Cu$_{2}$PtLa$_{4}$Si$_{3}$HCl (R3m); r²SCAN; atomic volume: 21.3 Å3/atom
Al31Bi2Sb15As16 (P1); HSEsol; atomic volume: 25.7 Å3/atom
Ag$_{5}$Cu (P4/nmm); r²SCAN; atomic volume: 16.3 Å3/atom
Cu$_{3}$PtN (Pm-3m); r²SCAN; atomic volume: 11.4 Å3/atom
Mg$_{7}$Ag$_{2}$GeTe$_{10}$ (P2); r2SCAN+rVV10; atomic volume: 32.8 Å3/atom
Cu$_{23}$Sc$_{6}$ (Fm-3m); r²SCAN; atomic volume: 13.8 Å3/atom
Al$_{5}$Ag$_{3}$S$_{9}$ (P2$_{1}$); r2SCAN+rVV10; atomic volume: 21.2 Å3/atom
Ga$_{2}$Zn$_{3}$IrNi$_{6}$ (P-3m1); r²SCAN; atomic volume: 12.0 Å3/atom